InGaZnO₄ in the amorphous state, O atom (bonded to 1 Ga and 2 Zn; 3.21 Å from the defect) at interstitial H (charge -1; as a hydroxyl; nearest metals Zn at 2.3 Å, Zn at 2.5 Å, Zn at 2.6 Å, In at 2.7 Å and Ga at 3.3 Å); r2SCAN (remark: not checked against measurements; a learned potential made the glass; it may ionize in a larger cell; metals trap two of the electrons, and in HSE06 such forms are almost never as stable as charge +1; without the cell's charged background, about 0.2 eV higher per unit of positive charge; with the core hole its sign may differ); ΔE_B(O 1s, initial state) with respect to the pristine-film O average 0.01 eV; initial-state O 1s core-level shift (CLS) from the same atom's binding energy in the pristine structure 0.19 eV